According to r2SCAN+rVV10, neodymium-doped wurtzite GaN (25% of cation sites) (zero stress, one Ga₃₆Nd₁₂N₄₈ SQS supercell, coherent switching path through the planar layered-hexagonal structure) (remark: 4f levels left out) has a volume per cation site (at the transition state) of 26.56 Å³, a c/a ratio (at the transition state) of 1.437 and a calculated band gap (at the transition state) of 1.16 eV. According to r2SCAN+rVV10, the band of the rock of CH2 bonded to C and N (mixed with the rock of CH3 bonded to C; 6 modes per cell) at the reacting site after the step Si-H* + Hf(NEt2)4 → Si-Hf(NEt2)3* + HNEt2 on Si(100)-(2×1), with one H on each dimer atom (1.2 nm² cell) (remark: the product may have lower forms) has a harmonic wavenumber of the band's lowest mode of 768 cm-1 and a harmonic wavenumber of the band's highest mode of 809 cm-1. At the r2SCAN level, wurtzite-structure GaN containing 12.5 at.% beryllium and 12.5 at.% germanium relative to total cations (zero stress, one Ga₃₆Be₆Ge₆N₄₈ special quasirandom structure (SQS)) (remark: not checked against measurements) shows a longitudinal sound speed along c at open circuit of 8.20 km/s. At the ωB97X-D3(BJ) level, the gas-phase ligand exchange IrCl3 + AlH(CH3)2 → IrHCl2 + Al(CH3)2Cl shows a Ir-H distance (new bond in the first product) of 1.54 Å, a Ir-H Mayer bond order (new bond in the first product) of 0.98, a Hirshfeld charge on the Ir in the first product of 0.21 e, a Al-Cl distance (new bond in the second product) of 2.11 Å, a Al-Cl Mayer bond order (new bond in the second product) of 1.14 and a Hirshfeld charge on the Al in the second product of 0.58 e. According to HSE06, V_Ge near the GeO₂/Ge(001) interface (5.1 Å into the Ge from interface 1, at a site bonded to 4 Ge) (remark: one site in one model; not converged with the cell's size; this method missed its lab check) has a vertical level above valence band of Ge (charge -1 to -2) of 0.41 eV, a relaxation energy after the vertical transition (charge -1 to -2) of 0.18 eV, a vertical level above valence band of Ge (charge -2 to -1) of 0.09 eV, a relaxation energy after the vertical transition (charge -2 to -1) of 0.14 eV and a mass-weighted displacement ΔQ between the charge states (-1/-2) of 4.3 amu^½ Å. According to r2SCAN, an O atom (bonded to 1 In, 1 Ga and 1 Zn; 3.24 Å from the defect) at an O vacancy with one H 3.9 Å away (charge -1; as H on metal; the missing O was bonded to 2 In and 1 Zn; the metals nearest to the vacant site are Ga at 1.1 Å, Zn at 1.8 Å, Zn at 2.0 Å, In at 3.3 Å and Zn at 3.4 Å) in amorphous oxide with a metal composition of In:Ga:Zn = 3:1:1 (remark: not checked against measurements; a learned potential made the glass; it may ionize in a larger cell; metals trap two of the electrons, and in HSE06 such forms are almost never as stable as charge +1; without the cell's charged background, about 0.2 eV higher per unit of positive charge; with the core hole its sign may differ) has an initial-state O 1s binding-energy shift (relative to its element's mean in the defect-free film) of -0.09 eV and an initial-state O 1s binding-energy shift (relative to the same atom without the defect) of 0.01 eV. According to BEEF-vdW on rev-vdW-DF2 geometries, an ordered monolayer of the phosphonic acid C12H24F3O3P (R-PO(OH)2 → RPO3H* + H*, R = 12,12,12-trifluorododecyl, H* on a surface anion) on bare rutile TiO₂(110) (coverage 3.92 molecules nm⁻², 3 per surface cell) (remark: not checked against measurements; sensitive to the slab's thickness; not every molecule is bonded to the surface; protons moved, so the layer isn't quite the equation's product) has a reaction energy per molecule (from the uncoated surface and the gas, negative if favourable) of -2.40 eV. According to ωB97M-V/SMD//B3LYP-D4, the NH₃-assisted Si(NHSiH₃)F₂-NHSiH₃ + H2O reaction (aqueous Si–N cleavage, silicon nitride cluster model) (explicit solvation by 3 further H2O, 1 mol dm⁻³ etchant, by an associative mechanism) (remark: this method missed its lab check; ωB97M-V's Si-N barriers are far below those from measured etch rates) has a gas-phase electronic part of the Gibbs energy barrier at 25 °C of -57.8 kJ/mol, a continuum solvation part of the Gibbs energy barrier at 25 °C of 32.9 kJ/mol, a zero-point part of the Gibbs energy barrier at 25 °C of 7.3 kJ/mol, a thermal enthalpy part of the Gibbs energy barrier at 25 °C of 0.4 kJ/mol and an entropic (-TΔS) part of the Gibbs energy barrier at 25 °C of 54.5 kJ/mol. According to HSE06 ΔSCF on r2SCAN+rVV10 geometries, a C atom (in a molecule with no bond to the surface; bonded to 3 H and C) of intact adsorbed Si(nPr)(OMe)3 on α-cristobalite SiO2(101) with 2.4 OSiMe3 and 2.4 OH per nm² (coverage 0.61 per nm²) (remark: not checked against measurements; one of several forms of this termination) has a core-level C 1s binding-energy shift (relative to C bonded to 3 H and C in gaseous Si(nPr)(OMe)3) of -0.32 eV. According to HSE06-D3//r2SCAN+rVV10, CF₂/F-covered AlN(0001), 3 F per 4 top Al (non-dissociative adsorption, θ = 1.00 nm⁻²) (remark: not checked against measurements; the slab has an unscreened polarization field; at best metastable, as a reacted form is lower in r2SCAN+rVV10; a bond of the surface opens) has an adsorption energy (negative if bound) of -1.66 eV. According to RPBE, Cl diffusion along the coincidence interface of Cu(111) with Al-terminated α-Al2O3(0001) (matched at 13:4 surface cells, rotated by 13.9°, Al2O3 strained by -4.2% and -4.2%) (remark: the same calculation in r2SCAN missed its lab check; an idealized interface; metastable, as the host can rebuild around the defect; the cell's two interfaces act on each other across the thin layer) has a segregation energy from its most stable site in bulk Cu (negative if bound) of -2.28 eV. According to HISS, Si DB with Si_2O backbonding near the Al₂O₃/Si(001) interface (0.6 Å into the Si from interface 2, the lower (001) face of Si against Al2O3, total charge 0, reaction: Si-F + H2O → Si-OH + HF) (remark: one path at one site in one model; an end point may not be fully relaxed; not checked against measurements) has an energy of the initial state relative to the neutral passivated site alone and H2O in the gas of -0.80 eV and an energy of the transition state relative to the neutral passivated site alone and H2O in the gas of 1.26 eV.